According to PET-OMAD-S (machine-learned potential), BaAg2InSe4 (space group I-42m, tetragonal) has a volume of 26.4 Å³/atom.